Calculated properties

Within r2SCAN, cubic KBaBiNbO₆ (space group F4̄3m) is found to have a volume of 14.8 Å³/atom. Within r2SCAN, tetragonal CsPd₂P₂ (space group I4/mmm) is found to have a volume of 24.3 Å³/atom. orthorhombic MgAl₂As₂Se (space group Pmn2₁) was studied in r2SCAN+rVV10, where its volume equals 23.7 Å³/atom. Within r2SCAN, W3ReC4 (space group P-6m2) is found to have a volume of 10.3 Å³/atom. Au3HfTa3O11 (space group R-3c) was studied in r2SCAN, where its volume equals 12.5 Å³/atom. Mg4P6ON12 (space group I-43m) was studied in r2SCAN, where its volume equals 11.5 Å³/atom. Y3InB (space group Pm-3m) (no spin) was studied in r2SCAN, where its volume equals 25.8 Å³/atom. Within r2SCAN+rVV10, Er2HfS5 (space group C2/m) is found to have a volume of 24.0 Å³/atom. Mg2CdGa2Sb2Se3 (space group Imm2) was studied in r2SCAN, where its volume equals 28.1 Å³/atom. Within r2SCAN+rVV10, trigonal GeSe₂ (germanium diselenide) (space group P3̄m1) is found to have a volume of 23.0 Å³/atom. trigonal Sc₇Ge₂N₁₀ (space group P3̄m1) was studied in r2SCAN, where its volume equals 11.5 Å³/atom. monoclinic HfZr₂N₄ (space group C2/m) was studied in HSE06, where its volume equals 12.0 Å³/atom.